Q: What does rev-vdW-DF2//r²SCAN+rVV10 give for the reaction O-H* + RuCp2 → O-Ru(C5H5)* + CpH (RuCp2 = bis(cyclopentadienyl)ruthenium) at a full inhibitor layer of butylphosphonic acid (bound by BuPO3H2 + OH* → PC4H10O3* + H2O; 3.4 per nm²) on amorphous SiO₂ surface with an OH density of 4.1 nm⁻² (slab cell with a surface area of 1.45 nm²) (remark: not checked against measurements; a structure isn't fully relaxed; from a constrained structure, not a true saddle; one patch of a glass that a learned potential made; the slab has a lower form)?
A: The transition-state energy referenced to the reactants at infinite separation is 6.16 eV, the activation barrier relative to the adsorbed state is 6.89 eV and the inhibitor-induced shift in transition-state energy (inhibited minus uninhibited surface, each at its best site) is 5.52 eV.

Task: estimate the rev-vdW-DF2//r²SCAN+rVV10 result for the reaction HfCpCl3 → C5H4Cl3Hf* + H* (by C-H scission; HfCpCl3 = trichloro(cyclopentadienyl)hafnium) at a full inhibitor layer of butanethiol (bound by BuSH → C4H9* + S* + ½ H2; 2.7 per nm²) on W (110), bare (slab cell with a surface area of 1.48 nm²) (remark: not checked against measurements; the inhibitors move aside, over an unknown barrier).
Answer: transition-state energy referenced to the reactants at infinite separation 0.54 eV, activation barrier relative to the adsorbed state 1.21 eV, inhibitor-induced shift in transition-state energy (inhibited minus uninhibited surface, each at its best site) 2.99 eV and reaction energy from the separated reactants to the adsorbed products -0.39 eV

Task: estimate the r²SCAN+rVV10 result for the reaction RuO4 → RuO3* + O* on Ru(0001), with a quarter layer of O in hcp hollows (2×2) (1.01 nm² cell) (remark: this method missed its lab check on barriers).
Answer: transition-state energy referenced to the reactants at infinite separation -3.51 eV

Task: estimate the HSE06-D3(BJ)//r²SCAN+rVV10 result for the reaction N-H* + Mo(PhEt)2 → N-Mo(PhEt)(PhEt·H)* (Mo(PhEt)2 = bis(ethylbenzene)molybdenum) on amorphous Si₃N₄ surface with 4.3 NH₂ nm⁻² and 4.3 NH nm⁻² (slab cell with a surface area of 1.16 nm²) (remark: r2SCAN+rVV10 missed its lab check on barriers; a lower path may exist; a structure isn't fully relaxed; its edge-sharing tetrahedra may be unusually reactive; one patch of a glass that a learned potential made; the slab has a lower form).
Answer: transition-state energy referenced to the reactants at infinite separation 0.85 eV